Computed values

Within HSE06 (partly with r²SCAN force constants) + T-matrix and Boltzmann transport, Ni on Si's site in 3C-SiC (space group F-43m) (charge -1, 3 unpaired electrons, no free-carrier scattering, 1e20 defects/cm³) (remark: the same calculation in r2SCAN missed its lab check on dopants that give free carriers; leaves out scattering by the defect's spin or reorientation; may not be converged in the phonon mesh; from a small supercell, whose images affect the defect strongly) is found to have a lattice thermal conductivity at 300 K with defect scattering from the mass difference only of 324 W m⁻¹ K⁻¹.